DFT results

r2SCAN run on amorphous In-Ga-Zn-O (In:Ga:Zn = 2:3:1), In atom (bonded to 5 O and 1 H; to 6 O without the defect; 2.16 Å from the defect) at interstitial H (charge -1; as H on metal; nearest metals Ga at 1.7 Å, In at 2.2 Å, Ga at 2.8 Å, Zn at 2.9 Å and In at 3.0 Å) (remark: such values missed their lab check, which had only other elements; a learned potential made the glass; usually not the lowest form at this charge; includes a lasting rearrangement of the glass) finished: QCC C_Q for In-115 = 106 MHz, quadrupolar asymmetry parameter ηQ = 0.81
LAK on r2SCAN geometries run on amorphous In-Ga oxide (In:Ga = 1:1), In atom (bonded to 5 O at 2.02 to 2.54 Å), defect-free, quenched sample 5 (remark: such values missed their lab check, which had only other elements; a learned potential made the glass) finished: QCC C_Q for In-115 = -291 MHz
r2SCAN run on amorphous In-Ga-Zn oxide (In:Ga:Zn = 1:2:1), In atom (with a share of the trapped electrons; neighbours O at 2.07, 2.16 and 2.23 Å; nearest metal Ga at 2.64 Å; 1.25 Å from the defect) at an O vacancy (charge 0; the missing O was bonded to 1 In, 1 Ga and 1 Zn; nearest metals In at 1.3 Å, Ga at 1.7 Å, Zn at 3.2 Å, In at 3.4 Å and Zn at 3.5 Å) (remark: such values missed their lab check, which had only other elements; a learned potential made the glass; includes a lasting rearrangement of the glass) finished: QCC C_Q for In-115 = -396 MHz, quadrupolar asymmetry parameter ηQ = 0.76
LAK on r2SCAN geometries run on non-crystalline In2O3, In atom (neighbours O at 2.09, 2.13, 2.13, 2.16, 2.41 and 2.62 Å; nearest metal In at 3.06 Å; 2.49 Å from the defect) at an O vacancy (charge +2; the missing O was bonded to 4 In; nearest metals In at 2.3 Å, In at 2.5 Å, In at 2.5 Å, In at 2.7 Å and In at 3.7 Å) (remark: such values missed their lab check, which had only other elements; a learned potential made the glass) finished: QCC C_Q for In-115 = -172 MHz, quadrupolar asymmetry parameter ηQ = 0.24
r2SCAN with semicore states run on amorphous indium-gallium oxide (2:1 In:Ga), In atom (bonded to 6 O at 2.09 to 2.48 Å), pristine, quenched model 8 (remark: such values missed their lab check, which had only other elements; a learned potential made the glass) finished: QCC C_Q for In-115 = 280 MHz
r2SCAN run on amorphous indium-zinc oxide (2:1 In:Zn), In atom (bonded to 6 O; 3.82 Å from the defect) at an O vacancy (charge 0; the missing O was bonded to 2 In and 1 Zn; nearest metals In at 1.5 Å, In at 1.9 Å, Zn at 2.1 Å, Zn at 3.6 Å and In at 3.6 Å) (remark: such values missed their lab check, which had only other elements; a learned potential made the glass; includes a lasting rearrangement of the glass) finished: QCC C_Q for In-115 = -265 MHz, quadrupolar asymmetry parameter ηQ = 0.57
HSE06 on r2SCAN geometries run on amorphous indium-zinc oxide (5:1 In:Zn), In atom (bonded to 5 O; 2.34 Å from the defect) at an O vacancy (charge 0; the missing O was bonded to 3 In; nearest metals In at 2.3 Å, In at 2.3 Å, In at 2.4 Å, In at 2.8 Å and In at 3.2 Å) (remark: such values missed their lab check, which had only other elements; a learned potential made the glass) finished: QCC C_Q for In-115 = 195 MHz
LAK on r2SCAN geometries run on amorphous In-Ga-Zn-O (In:Ga:Zn = 10:1:1), In atom (neighbours O at 2.11, 2.17, 2.20 and 2.26 Å; H at 1.92 Å; nearest metal In at 3.16 Å; 1.92 Å from the defect) at interstitial H (charge -1; as H on metal; nearest metals In at 1.9 Å, In at 2.0 Å, Zn at 2.5 Å, In at 3.0 Å and In at 3.6 Å) (remark: such values missed their lab check, which had only other elements; a learned potential made the glass; usually not the lowest form at this charge) finished: QCC C_Q for In-115 = 202 MHz, quadrupolar asymmetry parameter ηQ = 0.10
HSE06 on r2SCAN geometries run on amorphous In-Ga-Zn-O (In:Ga:Zn = 3:2:1), In atom (bonded to 6 O; 2.81 Å from the defect) at interstitial H (charge +1; as a hydroxyl; nearest metals Ga at 2.5 Å, In at 2.6 Å, Ga at 2.6 Å, In at 2.7 Å and In at 2.8 Å) (remark: such values missed their lab check, which had only other elements; a learned potential made the glass; the sign means little, as η is near 1) finished: QCC C_Q for In-115 = 206 MHz
r2SCAN run on amorphous In-Ga-Zn-O (In:Ga:Zn = 2:1:3), In atom (bonded to 6 O; 3.75 Å from the defect) at interstitial H (charge -1; as a hydroxyl; nearest metals Zn at 2.3 Å, Zn at 2.4 Å, Zn at 2.5 Å, Zn at 2.6 Å and In at 2.8 Å) (remark: such values missed their lab check, which had only other elements; a learned potential made the glass; metals trap two of the electrons, and in HSE06 such forms are almost never as stable as charge +1; includes a lasting rearrangement of the glass) finished: QCC C_Q for In-115 = -151 MHz, quadrupolar asymmetry parameter ηQ = 0.81
r2SCAN run on amorphous In-Ga-Zn-O (In:Ga:Zn = 4:1:1), In atom (bonded to 6 O; 3.90 Å from the defect) at an O vacancy (charge +2; the missing O was bonded to 2 In, 1 Ga and 1 Zn; nearest metals Zn at 2.2 Å, Ga at 2.3 Å, In at 2.5 Å, In at 2.5 Å and Ga at 3.2 Å) (remark: such values missed their lab check, which had only other elements; a learned potential made the glass; includes a lasting rearrangement of the glass) finished: QCC C_Q for In-115 = -187 MHz, quadrupolar asymmetry parameter ηQ = 0.62
HSE06 on r2SCAN geometries run on amorphous In-Ga-Zn-O (In:Ga:Zn = 3:1:1), In atom (bonded to 6 O; 3.62 Å from the defect) at an O vacancy holding one H (charge -1; as H on metal; the missing O was bonded to 4 In; nearest metals In at 2.1 Å, In at 2.1 Å, In at 2.5 Å, In at 2.6 Å and In at 2.8 Å) (remark: such values missed their lab check, which had only other elements; a learned potential made the glass; it may ionize in a larger cell; metals trap two of the electrons, and in HSE06 such forms are almost never as stable as charge +1) finished: QCC C_Q for In-115 = -151 MHz
LAK on r2SCAN geometries run on amorphous In-Ga-Zn oxide (In:Ga:Zn = 1:4:1), In atom (bonded to 6 O; 2.99 Å from the defect) at interstitial H (charge -1; as H on metal; nearest metals In at 1.9 Å, In at 2.1 Å, Ga at 2.8 Å, In at 3.0 Å and Ga at 3.0 Å) (remark: such values missed their lab check, which had only other elements; a learned potential made the glass; usually not the lowest form at this charge) finished: QCC C_Q for In-115 = -178 MHz
LAK on r2SCAN geometries run on amorphous indium-zinc oxide (1:1 In:Zn), In atom (bonded to 4 O; to 5 O without the defect; 2.71 Å from the defect) at an O vacancy (charge +2; the missing O was bonded to 4 In; nearest metals In at 2.6 Å, In at 2.7 Å, In at 2.7 Å, In at 2.8 Å and Zn at 3.4 Å) (remark: such values missed their lab check, which had only other elements; a learned potential made the glass; includes a lasting rearrangement of the glass) finished: QCC C_Q for In-115 = -181 MHz
LAK on r2SCAN geometries run on amorphous indium-gallium oxide (1:5 In:Ga), In atom (with a share of the trapped electrons; neighbours O at 2.16, 2.16, 2.22 and 2.35 Å; nearest metal Ga at 2.66 Å; 5.17 Å from the defect) at interstitial H (charge -1; as a hydroxyl; nearest metals Ga at 2.5 Å, In at 2.7 Å, Ga at 2.7 Å, Ga at 2.9 Å and Ga at 2.9 Å) (remark: such values missed their lab check, which had only other elements; a learned potential made the glass; metals trap two of the electrons, and in HSE06 such forms are almost never as stable as charge +1; the sign means little, as η is near 1) finished: QCC C_Q for In-115 = 319 MHz, quadrupolar asymmetry parameter ηQ = 0.93
r2SCAN run on amorphous In-Ga-Zn oxide (In:Ga:Zn = 2:1:2), In atom (bonded to 5 O; to 4 O without the defect; 2.92 Å from the defect) at interstitial H (charge -1; as a hydroxyl; nearest metals Ga at 2.3 Å, Zn at 2.4 Å, In at 2.9 Å, Zn at 3.1 Å and In at 3.3 Å) (remark: such values missed their lab check, which had only other elements; a learned potential made the glass; the structure isn't a minimum in HSE06; metals trap two of the electrons, and in HSE06 such forms are almost never as stable as charge +1; includes a lasting rearrangement of the glass; the sign means little, as η is near 1) finished: QCC C_Q for In-115 = -293 MHz, quadrupolar asymmetry parameter ηQ = 0.92
HSE06 on r2SCAN geometries run on amorphous In-Ga-Zn-O (In:Ga:Zn = 5:1:3), In atom (bonded to 5 O; 3.93 Å from the defect) at an O vacancy (charge +2; the missing O was bonded to 2 In and 2 Zn; nearest metals Zn at 1.8 Å, Zn at 2.0 Å, In at 2.4 Å, In at 2.4 Å and Ga at 3.1 Å) (remark: such values missed their lab check, which had only other elements; a learned potential made the glass; includes a lasting rearrangement of the glass) finished: QCC C_Q for In-115 = 194 MHz
r2SCAN run on low-density a-InGaZnO4 (ρ = 5.24 g/cm³), In atom (bonded to 6 O; 3.45 Å from the defect) at an O vacancy with one H 2.5 Å away (charge -1; as H on metal; the missing O was bonded to 2 In and 2 Zn; the metals nearest to the vacant site are In at 1.7 Å, Zn at 1.8 Å, In at 2.1 Å, Zn at 2.3 Å and Ga at 3.4 Å) (remark: such values missed their lab check, which had only other elements; a learned potential made the glass; it may ionize in a larger cell; metals trap two of the electrons, and in HSE06 such forms are almost never as stable as charge +1; the sign means little, as η is near 1) finished: QCC C_Q for In-115 = 100 MHz, quadrupolar asymmetry parameter ηQ = 0.95
LAK on r2SCAN geometries run on amorphous indium-gallium oxide (1:2 In:Ga), In atom (bonded to 6 O; to 5 O without the defect; 3.64 Å from the defect) at interstitial H (charge -1; as H on metal; nearest metals Ga at 1.7 Å, In at 1.9 Å, Ga at 3.0 Å, Ga at 3.3 Å and In at 3.3 Å) (remark: such values missed their lab check, which had only other elements; a learned potential made the glass; usually not the lowest form at this charge; the sign means little, as η is near 1) finished: QCC C_Q for In-115 = 125 MHz
r2SCAN run on amorphous In-Zn oxide (In:Zn = 1:5), In atom (bonded to 5 O; 3.08 Å from the defect) at an O vacancy holding two H (charge 0; as two H on metals; the missing O was bonded to 4 Zn; nearest metals Zn at 1.7 Å, Zn at 2.0 Å, Zn at 2.1 Å, Zn at 2.6 Å and In at 3.1 Å) (remark: such values missed their lab check, which had only other elements; a learned potential made the glass) finished: QCC C_Q for In-115 = -188 MHz, quadrupolar asymmetry parameter ηQ = 0.76
LAK on r2SCAN geometries run on amorphous In-Ga-Zn-O (In:Ga:Zn = 4:2:3), In atom (with a share of the trapped electrons; neighbours O at 2.21, 2.25, 2.25 and 2.35 Å; nearest metal In at 2.86 Å; 1.75 Å from the defect) at an O vacancy (charge 0; the missing O was bonded to 2 In and 1 Zn; nearest metals In at 1.8 Å, Zn at 2.0 Å, In at 2.1 Å, In at 3.5 Å and Ga at 3.5 Å) (remark: such values missed their lab check, which had only other elements; a learned potential made the glass; the sign means little, as η is near 1) finished: QCC C_Q for In-115 = -205 MHz, quadrupolar asymmetry parameter ηQ = 0.93
r2SCAN run on amorphous In-Ga-Zn-O (In:Ga:Zn = 5:1:6), In atom (bonded to 4 O; to 5 O without the defect; 2.36 Å from the defect) at an O vacancy holding one H (charge +1; as H on metal; the missing O was bonded to 3 In and 1 Ga; nearest metals Ga at 1.7 Å, In at 2.4 Å, In at 2.4 Å, In at 2.8 Å and Zn at 3.5 Å) (remark: such values missed their lab check, which had only other elements; a learned potential made the glass) finished: QCC C_Q for In-115 = 266 MHz, quadrupolar asymmetry parameter ηQ = 0.88
r2SCAN run on amorphous In-Ga-Zn-O (In:Ga:Zn = 1:3:6), In atom (bonded to 5 O; 3.65 Å from the defect) at an O vacancy with one H 2.4 Å away (charge -1; as H on metal; the missing O was bonded to 2 In, 1 Ga and 1 Zn; the metals nearest to the vacant site are In at 1.7 Å, Ga at 1.9 Å, Zn at 2.3 Å, In at 2.6 Å and Zn at 3.4 Å) (remark: such values missed their lab check, which had only other elements; a learned potential made the glass; it may ionize in a larger cell; metals trap two of the electrons, and in HSE06 such forms are almost never as stable as charge +1) finished: QCC C_Q for In-115 = 247 MHz, quadrupolar asymmetry parameter ηQ = 0.40